{"formula": "Cu2As", "sg": "P4/nmm", "case": "(001) surface, 5.9 Å film", "xc": "LDA (VWN)", "remark": "doubtful: it includes the strain energy of another functional's geometry", "surface energy [J/m²]": 0.96}
{"formula": "cubic ZnO (zinc monoxide)", "sg": "F4̄3m, no. 216", "case": "(110) surface, film 11.3 angstroms in thickness", "xc": "PBEsol", "surface energy [J/m²]": 1.04}